Calculations on the (B_Si–P_Si) defect complex in tetragonal HfSiO4 (hafnium(IV) silicate) [I41/amd] (charge +1, spin 1/2, about Cs symmetry, nucleus: O with 1 B at 1.62 Å and 2 Hf at 2.32 to 2.36 Å, with the most spin) with HSE yield an integrated p spin density inside the atomic PAW sphere of 0.689 electrons.

Calculations on N on O's site next to Ta on Hf's site in HfZrO4 [Pc] (polar orthorhombic phase, Hf and Zr in alternate (001) planes, charge -1, spin 1/2, on the O site with 2 Hf and 2 Zr at a mean 2.19 Å, about C1 symmetry, nucleus: N with 1 Ta at 2.03 Å, 2 Zr at 2.09 to 2.19 Å and 1 Hf at 2.21 Å, part of the defect, 2.03 Å from the atom with the most spin) with HSE yield an integrated p spin density inside the atomic PAW sphere of -0.003 electrons.

With HSE, we obtain for the (Cu_Zn–Ga_Zn) defect complex in wurtzite zinc monoxide [P63mc] (charge +1, spin 1/2, about C1 symmetry, nucleus: O with 1 Cu at 1.92 Å and 3 Zn at 1.95 to 2.00 Å, 1.92 Å from the atom with the most spin) an integrated p spin density inside the atomic PAW sphere of 0.043 electrons.

Calculations on Ti_Ge in alpha-quartz germanium(IV) oxide (charge +1, spin 1/2, about C1 symmetry, nucleus: O with 1 Ge at 1.76 Å and 1 Ti at 1.76 Å, 2.88 Å from the atom with the most spin) with HSE (remark: a lower, rearranged state exists) yield an integrated p spin density inside the atomic PAW sphere of 0.025 electrons.

With HSE, we obtain for the (N_O–Si_Y) defect complex in cubic yttrium sesquioxide [Ia-3] (charge +3, spin 1/2, on the Y site with 6 O at a mean 2.28 Å, about C1 symmetry, nucleus: O with 1 Si at 1.66 Å and 3 Y at 2.35 to 2.59 Å, 2.61 Å from the atom with the most spin) an integrated p spin density inside the atomic PAW sphere of 0.015 electrons.

Calculations on Ni_i in α-aluminum(III) oxide (charge +3, spin 1/2, about Ci symmetry, nucleus: O with 1 Ni at 1.85 Å and 4 Al at 1.92 to 2.20 Å, 1.85 Å from the atom with the most spin, mean of 2 alike) with HSE yield an integrated p spin density inside the atomic PAW sphere of -0.007 electrons.

Calculations on the (Si_Hf–Ta_Hf) defect complex in monoclinic hafnium(IV) oxide (charge 0, spin 1/2, about C1 symmetry, nucleus: O with 1 Si at 1.67 Å and 2 Hf at 2.13 to 2.18 Å, 1.67 Å from the atom with the most spin) with HSE yield an integrated p spin density inside the atomic PAW sphere of 0.038 electrons.

With HSE, we obtain for Fe on Ga's site next to interstitial Li in wurtzite GaN [P63mc] (charge +1, spin 5/2, about Cs symmetry, nucleus: N with 3 Ga at 1.94 to 1.95 Å and 1 Fe at 1.97 Å, 1.97 Å from the atom with the most spin) an integrated p spin density inside the atomic PAW sphere of 0.103 electrons.

With HSE, we obtain for the (Mg_Al–Si_Al) defect complex in 2H-aluminium nitride (charge +1, spin 1/2, about C1 symmetry, nucleus: N with 4 Al at 1.89 to 1.90 Å, 2.91 Å from the atom with the most spin) an integrated p spin density inside the atomic PAW sphere of 0.043 electrons.

With HSE, we obtain for Hf on Si's site next to S on O's site in α-quartz SiO2 [P3221] (charge +1, spin 1/2, about C1 symmetry, nucleus: O with 2 Si at 1.62 Å, 3.25 Å from the atom with the most spin) an integrated p spin density inside the atomic PAW sphere of 0.009 electrons.

With HSE, we obtain for the (Ge_Si–Mg_Si) defect complex in β-trisilicon tetranitride (charge -1, spin 1/2, about Cs symmetry, nucleus: N with 3 Si at 1.74 to 1.77 Å, 2.85 Å from the atom with the most spin, mean of 2 alike) an integrated p spin density inside the atomic PAW sphere of 0.056 electrons.

With HSE, we obtain for the (Al_Ga–Li_Ga) defect complex in β-gallium sesquioxide [C2/m] (charge 0, spin 1, on the Ga site with 4 O at a mean 1.84 Å and the Ga site with 6 O at a mean 2.00 Å, about C1 symmetry, nucleus: O with 1 Ga at 1.90 Å, 1 Al at 1.94 Å and 1 Li at 1.98 Å, 3.06 Å from the atom with the most spin) an integrated p spin density inside the atomic PAW sphere of 0.662 electrons.

Calculations on the (Nb_Zr–Si_Zr) defect complex in monoclinic zirconium(IV) oxide [P21/c] (charge -1, spin 1, about C1 symmetry, nucleus: O with 3 Zr at 2.13 to 2.25 Å and 1 Nb at 2.21 Å, 2.21 Å from the atom with the most spin) with HSE yield an integrated p spin density inside the atomic PAW sphere of 0.007 electrons.

With HSE, we obtain for the (Al_In–Al_In) defect complex in cubic diindium trioxide (charge +1, spin 1/2, on the In site with 6 O at a mean 2.18 Å and the In site with 6 O at a mean 2.19 Å, about C1 symmetry, nucleus: O with 1 Al at 1.88 Å and 2 In at 2.32 to 2.34 Å, with the most spin) an integrated p spin density inside the atomic PAW sphere of 0.596 electrons.

Calculations on the (Sn_Ga–Zn_Ga) defect complex in monoclinic InGaZnO4 (indium gallium zinc oxide) [P2/m] (Ga and Zn ordered in rows, charge +1, spin 1/2, about C1 symmetry, nucleus: O with 2 Ga at 1.90 to 2.15 Å and 2 Zn at 1.97 to 2.02 Å, 2.65 Å from the atom with the most spin) with HSE yield an integrated p spin density inside the atomic PAW sphere of 0.048 electrons.